Simulation summary

| Compound | Symmetry | Theory | Remark | Mean electron mass [m_e] |
|---|---|---|---|---|
| Ca1 Pb1 Se2 | R-3m | optB88-vdW | - | 0.21 |
| Al1 Ga4 N5 | R3m | optB88-vdW | - | 0.19 |
| Ga1 In1 S6 Sb2 | R3 | hybrid DFT (HSE06) | - | 1.86 |
| K2 Rb1 Sc3 Se6 | Cm | AK13 | doubtful | 1.23 |
| F4 K2 O2 W1 | C2/m | DFT (r2SCAN) | doubtful | 7.31 |
| Al4 As4 Ga1 In1 P2 | Cm | hybrid DFT (HSE06) | doubtful | 0.32 |
| Cd3 S4 Se1 Zn2 | Cm | DFT (r2SCAN) | - | 0.15 |
| Br6 Rb1 Sc1 Zn1 | P312 | DFT-PBEsol | doubtful | 1.05 |
| Be1 Cs1 I5 Mg1 | P1 | TASK | doubtful | 1.30 |
| Ca1 H6 Ir1 K1 | F-43m | DFT (LDA) | - | 0.55 |
| Sr2SiO4 | I4/mmm | AM05 | - | 0.53 |
| B2 Ca1 S6 Si1 | P1 | hybrid DFT (HSE06) | - | 0.47 |